1. freestanding (010)-oriented Hf0.5Zr0.5O2 thin film 8 cation layers thick, cut from the ferroelectric orthorhombic Pca2_1 phase, P ∥ c, alternating Hf/Zr planes, 2 H2O(ads)/27 Å² on each face: one-shot HSE06 on r²SCAN+rVV10 orbitals and geometries (remark: the same calculation in r2SCAN+rVV10 missed its lab check) surface energy σ (mean of both faces, relative to the crystal and free H2O at 0 K) -0.1 J/m², [E(slab + n H2O) − E(bare slab) − n E(H2O)]/n -1.569 eV
2. freestanding (010)-oriented HfO2 thin film 6 cation layers thick, cut from the ferroelectric orthorhombic Pca2_1 phase, c as the polar axis, unpassivated: r²SCAN on r²SCAN+rVV10 geometries (remark: not checked against measurements; it may have no barrier to the lower form; only metastable) surface energy σ (mean of both faces) 2.1 J/m², energy difference E − E_m (m: bulk monoclinic P21/c phase) 631.3 meV per cation, magnitude of the vacuum-level offset between the two faces 0.00 eV
3. unsupported orthorhombic GeO2(001) film (α-PbO2 type, Pbcn, 10 cation layers), hkl relative to a 4.3 Å × 5.3 Å × 4.8 Å cell, unpassivated: LDA on r²SCAN+rVV10 geometries (remark: not checked against measurements) surface energy σ (mean of both faces) 1.6 J/m²